nitrogen substituting for oxygen in amorphous gallium zinc oxide with Ga:Zn = 1:1, 4-fold O site, pre-defect distances 1.92/1.96 Å to Ga and 2.00/2.21 Å to Zn; HISS (remark: a learned potential made the glass; not checked against measurements, and a related check on crystals missed; a single hole may be bound too weakly; one site in one model); effective correlation energy U 0.32 eV
3C-SiC (F-43m) with As on 3.12% of the C sites (1.5×10²¹ cm⁻³), periodic array of neutral dopants, at the undoped r2SCAN lattice, site symmetry -43m; r²SCAN (remark: not checked against measurements); mean nearest-neighbor distance of As 2.192 Å; displacement of As from the lattice site 0.00 Å; mean nearest-neighbor distance of the replaced atom in the undoped host 1.887 Å